Calculated properties

HCHO adsorbed on α-cristobalite SiO2(101) with 4.9 single silanols per nm², coverage 0.61 per nm², reacted: CH3O2 (with OH from the surface, on Si) by rev-vdW-DF2//r2SCAN+rVV10 (remark: the same calculation in r2SCAN+rVV10 missed its lab check; other products may be lower) => E$_{ads}$ for reactive adsorption from the gas phase (negative if exothermic) -0.94 eV